Simulation summary

[r²SCAN] Cu2HgSnTe4 (I-42m), Na substituting for Hg, 1 in 4: lattice parameter along the a axis = 6.258 Å, unit cell dimension c = 12.43 Å, average bond length at the dopant site (4 nearest neighbors) = 2.927 Å, relative change in volume per atom = 0.421 %